monoclinic TiSiO4 (titanium orthosilicate) (P2, #3) was studied in DFT (r2SCAN), where its shortest distance from Si to its first shell of neighbours equals 1.616 Å and its longest distance from Si to its first shell of neighbours equals 1.635 Å.